Formula  Space group  Functional  ΔEf [eV/atom]  measured
Os2RuZr3  P-3m1  r2SCAN  -0.7  -
rock salt TaC  -  r²SCAN+rVV10  -0.7  formation enthalpy = -143.09 kJ/mol (298 K)
Ti9Mg7N16  P-42m  r2SCAN  -1.6  -
In11AuRb8  R-3c  r2SCAN  -0.3  -
Li4ON2  Imm2  r2SCAN  -0.9  -
PbNiTi  P-4m2  PBEsol  -0.2  -
La2O2Te3I2  P-3m1  r²SCAN+rVV10  -1.9  -
ThCr2Si2-type Pd2BaAs2  -  r2SCAN  -0.8  -